Task: estimate the r2SCAN+rVV10 result for Sc7Cu2Te2 (#44) (remark: the magnetic order is undecided).
Answer: maximum local magnetic moment 0.18 μB, saturation magnetisation μ_0M_s 0.09 T, magnitude of the spin polarization at the Fermi level 18 % and E(lowest non-FM order) − E(FM) 1 meV per magnetic atom

Task: estimate the r²SCAN result for SrLa2Co3O9 (#2).
Answer: shear elastic modulus 70 GPa and Young's modulus E 185 GPa